DFT results

[r2SCAN] Mg14FeBi (P-6m2): absolute local spin moment on Fe including SOC = 3.13 μB, total spin magnetic moment with spin-orbit coupling = 2.63 μB per formula unit
[r2SCAN] Pd12PtAg3 (P4/mmm): absolute local spin moment on Pt including SOC = 0.38 μB, total spin magnetic moment with spin-orbit coupling = 2.97 μB per formula unit
[r2SCAN] CmZnAl3 (I4mm): size of the spin moment μS per curium atom with spin-orbit interaction included = 6.78 μB
[r2SCAN+U] BaSrYWO6 (P-1): absolute local spin moment on W including SOC = 0.41 μB
[r2SCAN] YPuAs2 (R-3m): absolute local spin moment on Pu including SOC = 4.58 μB
[r2SCAN+U+rVV10] TlMnAuCl6 (C2): absolute local spin moment on Mn including SOC = 4.38 μB
[r2SCAN] HgScPuO6 (P-31c): absolute local spin moment on Pu including SOC = 1.06 μB
[r2SCAN+U] Cu3TaNbO8 (P1): absolute local spin moment on Cu including SOC = 0.71 μB
[r2SCAN] SrInPuO6 (P-31c): absolute local spin moment on Pu including SOC = 1.10 μB, total spin magnetic moment with spin-orbit coupling = 0.97 μB per formula unit
[r2SCAN] Tl4AgNp3O12 (Im-3m): absolute local spin moment on Np including SOC = 0.57 μB
[r2SCAN] LiCaNpN3 (P2_1/m): absolute local spin moment on Np including SOC = 0.94 μB
[r2SCAN] CaAlTeO6 (P-31c): absolute local spin moment on O including SOC = 0.15 μB, total spin magnetic moment with spin-orbit coupling = 1.00 μB per formula unit
[r2SCAN+U+rVV10] Rb2PbMnCl6 (Fm-3m): absolute local spin moment on Mn including SOC = 4.44 μB
[r2SCAN+rVV10] Cs2Na2NpSe4 (C2/m): absolute local spin moment on Np including SOC = 2.92 μB, total spin magnetic moment with spin-orbit coupling = 2.87 μB per formula unit
[r2SCAN+U] RbU2O5F (P4/mmm): absolute local spin moment on U including SOC = 0.86 μB
[r2SCAN+rVV10] MnSb4SeS6 (C2/m): absolute local spin moment on Mn including SOC = 4.26 μB
[r2SCAN+rVV10] PaAt4 (C2/m): absolute local spin moment on Pa including SOC = 0.97 μB
[r2SCAN] SrCa2IrO6 (P21/c): absolute local spin moment on Ir including SOC = 1.11 μB, absolute local spin moment on O including SOC = 0.15 μB
[r2SCAN+rVV10] Cs2KUS4 (P2/m): absolute local spin moment on U including SOC = 1.07 μB
[r2SCAN+U] TlCoPuCl6 (Cc): absolute local spin moment on Co including SOC = 2.68 μB, absolute local spin moment on Pu including SOC = 4.56 μB
[r2SCAN] CeAgOTe (P4/nmm): absolute local spin moment on Ce including SOC = 0.92 μB
[r2SCAN+rVV10] Ta3WSeS7 (R3m): absolute local spin moment on Ta including SOC = 0.19 μB, total spin magnetic moment with spin-orbit coupling = 1.31 μB per formula unit
[r2SCAN] PuPd6Hg (P4/mmm): absolute local spin moment on Pu including SOC = 3.88 μB
[r2SCAN] ZrTiCoIr (F-43m): absolute local spin moment on Co including SOC = 1.67 μB, absolute local spin moment on Ir including SOC = 0.19 μB, total spin magnetic moment with spin-orbit coupling = 1.74 μB per formula unit